DFT results

According to r2SCAN+rVV10, the band of the Hf-N stretch of N bonded to two C and Hf (mixed with the rock of CH3 bonded to N; symmetric N-C stretch of CH3 bonded to N; one mode per cell) at the reacting site after the step O-H* + HfCp(NMe2)3 → O-Hf(NMe2)3* + CpH on hydroxylated α-cristobalite SiO2(101) (single silanols, 4.9 OH/nm²) (supercell cross-section 1.6 nm²) (remark: the product may have lower forms) has a mean length of the stretching bonds of 2.023 Å, a Cartesian force constant between the bond's two atoms (along the bond) of 18.2 eV/Å² and a share of the named motion in the band of 44 %.